Calculated properties

[rMS-RPBEl] Al4CS2O2 (space group Cmc21): volume = 16.7 Å³ per atom
[r2SCAN] BaSrInRh3O8 (space group R3m): volume = 14.8 Å³ per atom